Simulation summary

Calculations on Si substituting for Ti at the Σ3 (112)[1-10] symmetric tilt grain boundary in rock-salt TiN (substituting for Ti 1.2 Å from the boundary plane, one solute atom per 0.88 nm²) with r2SCAN (remark: not checked against measurements) yield a solute segregation energy, referenced to a substitutional site in bulk TiN (negative values favour segregation) of -1.03 eV.